Computed values

We ran r²SCAN+U on Ba2CoSbO6 (space group C2/m) and found that its Sb 5p orbital occupancy per atom is 1.1, its occupied Sb 5p band centre relative to the VBM is -4.52 eV, its O 2p orbital occupancy per atom is 5.2 and its occupied O 2p band centre relative to the VBM is -2.23 eV.

When HfFeNi₄ (space group F4̄3m) is calculated with DFT (r2SCAN), the B0 is 198 GPa.